Simulation summary

amorphous In-Ga-Zn-O (In:Ga:Zn = 3:1:1), O atom (bonded to 3 In at 2.07 to 2.16 Å), defect-free, quenched sample 8
functional: LAK on r2SCAN geometries
remark: such values missed their lab check; a learned potential made the glass
quadrupole coupling C_Q of ¹⁷O: 3.56 MHz

amorphous In-Ga-Zn oxide (In:Ga:Zn = 5:1:6), O atom (bonded to 3 In and 1 Ga; 2.99 Å from the defect) at interstitial H (charge -1; as a hydroxyl; nearest metals Zn at 2.6 Å, In at 2.7 Å, Ga at 2.8 Å, In at 2.9 Å and In at 2.9 Å)
functional: LAK on r2SCAN geometries
remark: such values missed their lab check; a learned potential made the glass; it may ionize in a larger cell; metals trap two of the electrons, and in HSE06 such forms are almost never as stable as charge +1
quadrupole coupling C_Q of ¹⁷O: -1.64 MHz